In$_3$Al$_3$P$_2$As$_4$ in No. 21, neutral Al$_\text{In}$ center (next to 2 As and 2 P), 24-atom cell, from the pure elements | rev-vdW-DF2 (remark: doubtful: it includes the strain energy of another functional's geometry) | E$_{form}$ -0.72 eV
In$_5$GaP$_6$ in No. 156, neutral Ga$_\text{P}$ center (site 1 of 6), 36-atom cell, from the pure elements | DFT (PBEsol) | E$_{form}$ 2.11 eV
PdCu$_2$In in No. 123, neutral V$_\text{In}$ center, 32-atom cell, from the pure elements | PET-OMat-S (machine-learned potential) | E$_{form}$ 1.59 eV
AuCuSi in No. 216, neutral O$_\text{i}$ center, 24-atom cell, from the pure elements | DFT-LDA (remark: doubtful: it includes the strain energy of another functional's geometry) | E$_{form}$ -1.96 eV
Ti$_2$Ir$_2$Au in No. 127, neutral Ir$_\text{i}$ center, 30-atom cell, from the pure elements | r2SCAN+D3(BJ)+SOC (remark: doubtful: it includes the strain energy of another functional's geometry) | E$_{form}$ 2.35 eV
TaNb2MoSe8 in Pmm2, neutral Se vacancy (site 3 of 4), 24-atom cell, from the pure elements | rev-vdW-DF2 | E$_{form}$ 2.38 eV
Cs2Cd2SPo2 in C2/m, neutral Cd interstitial, 28-atom cell, from the pure elements | r2SCAN meta-GGA | E$_{form}$ 1.40 eV
K5PtAuO2 in P4/mmm, neutral K vacancy (14-fold site), 36-atom cell, from the pure elements | PET-OMat-S (machine-learned potential) | E$_{form}$ 0.84 eV
Ca$_2$Pt$_3$AlGe$_4$ in No. 115, neutral H$_\text{i}$ center, 30-atom cell, from the pure elements | HSE06 hybrid DFT (remark: doubtful: it includes the strain energy of another functional's geometry) | E$_{form}$ 0.42 eV
Pt7Ge in Fm-3m, neutral Pt-on-Ge antisite, 32-atom cell, Ge-rich | HSE06 hybrid DFT (remark: doubtful: it includes the strain energy of another functional's geometry) | E$_{form}$ 2.42 eV
H$_4$MnO$_2$Br$_2$ in No. 12, neutral V$_\text{H}$ center, 36-atom cell, from the pure elements | optB88-vdW (remark: not the ground state; doubtful: it includes the strain energy of another functional's geometry) | E$_{form}$ 1.21 eV
Zn$_8$S$_3$Se$_2$Te$_3$ in No. 6, neutral V$_\text{Te}$ center (site 3 of 3), 32-atom cell, from the pure elements | HSE06 hybrid DFT (remark: doubtful: it includes the strain energy of another functional's geometry) | E$_{form}$ 2.74 eV
MgZr3Pt2PdAl2 in Cm, neutral Al vacancy, 27-atom cell, from the pure elements | DFT (PBEsol) | E$_{form}$ 2.52 eV
Mg$_2$Pb$_5$S$_5$Se$_2$ in No. 8, neutral V$_\text{Se}$ center (next to 6 Mg), 42-atom cell, from the pure elements | HSE06 hybrid DFT (remark: doubtful: it includes the strain energy of another functional's geometry) | E$_{form}$ 3.12 eV
Fe$_3$Sn$_4$ in No. 12, neutral V$_\text{Sn}$ center (site 1 of 2), 28-atom cell, Fe-rich | HSE06 hybrid DFT (remark: doubtful: it includes the strain energy of another functional's geometry) | E$_{form}$ 1.64 eV
K$_4$CdCl$_6$ in No. 167, neutral V$_\text{K}$ center (6-fold site), 44-atom cell, from the pure elements | r2SCAN+rVV10 | E$_{form}$ 5.55 eV
Mg3Cd2Zn3O8 in Cm, neutral Mg vacancy (site 1 of 3), 32-atom cell, from the pure elements | DFT (PBEsol) | E$_{form}$ 8.30 eV
BaTeI in No. 12, neutral V$_\text{Ba}$ center, 30-atom cell, from the pure elements | r2SCAN+SOC (remark: doubtful: it includes the strain energy of another functional's geometry) | E$_{form}$ 5.64 eV
CaLaBi$_6$ in No. 123, neutral V$_\text{Bi}$ center (next to 8 Bi and 4 La), 32-atom cell, from the pure elements | HSE06 hybrid DFT (remark: doubtful: it includes the strain energy of another functional's geometry) | E$_{form}$ 0.62 eV
BaCuAsS$_4$ in No. 82, neutral As$_\text{Cu}$ center, 28-atom cell, from the pure elements | r2SCAN meta-GGA | E$_{form}$ 0.94 eV
CrCo$_2$GaC in No. 123, neutral Ga$_\text{Co}$ center, 30-atom cell, from the pure elements | HSE06 hybrid DFT (remark: doubtful: it includes the strain energy of another functional's geometry) | E$_{form}$ 2.28 eV
InGa2As3 in Pmm2, neutral Ga vacancy (site 2 of 3), 24-atom cell, from the pure elements | r2SCAN+D3(BJ) (remark: doubtful) | E$_{form}$ 3.51 eV
Sr$_2$RuRhSi$_2$ in No. 115, neutral V$_\text{Si}$ center, 24-atom cell, from the pure elements | DFT (PBEsol) | E$_{form}$ 3.53 eV
WMo2VSe8 in Pmm2, neutral H interstitial, 24-atom cell, from the pure elements | HSE06 hybrid DFT (remark: doubtful: it includes the strain energy of another functional's geometry) | E$_{form}$ -0.21 eV